Calculated properties

[DFT (PBEsol)] ordered In₀.₇₅Ga₀.₂₅Bi in R3̄m, No. 166, with the lattice vectors of In₃GaSb₄: electronic DOS in a window of about ±0.2 eV centered on the Fermi energy = 0.562 states/eV per atom
[HSE06 hybrid DFT] Y4SnSbS2 in P2/m, -0.8% biaxial strain in the (010) plane: calculated band gap Eg = 0.0 eV